Simulation summary

At the hybrid DFT (HSE06) level, Sn_Bi in BaPd4Bi2 in P42/mnm (1 in 8) shows a density of states within about 0.4 eV of the Fermi level of 0.422 states/eV per atom.